First-principles data

- Ti5WZn2 [No. 139]: HISS average DOS within approximately ±0.2 eV of the Fermi level 0.638 states/eV per atom
- Ag6AlSn3 [No. 8]: LDA (remark: doubtful) average DOS within approximately ±0.2 eV of the Fermi level 0.294 states/eV per atom
- UAg2Si2 [P4/nmm]: HSE06 average DOS within approximately ±0.2 eV of the Fermi level 0.369 states/eV per atom, spin polarization near the Fermi level 21.63 %, maximum site-projected spin moment 2.635 μ_B
- PtCu2Al4 [C2/m]: LDA average DOS within approximately ±0.2 eV of the Fermi level 0.353 states/eV per atom
- Ag4Cu3Al [No. 139], using the Pt4Cu3Al cell parameters: LDA (VWN) average DOS within approximately ±0.2 eV of the Fermi level 0.304 states/eV per atom
- Ca3Cd2Ge4 [No. 12]: MS-B86bl average DOS within approximately ±0.2 eV of the Fermi level 0.198 states/eV per atom
- Sr4Rh3P [Pmm2]: LDA average DOS within approximately ±0.2 eV of the Fermi level 0.715 states/eV per atom
- CrTi2NbN4 [No. 160]: r2SCAN average DOS within approximately ±0.2 eV of the Fermi level 0.379 states/eV per atom, spin polarization near the Fermi level 2.45 %, maximum site-projected spin moment 2.675 μ_B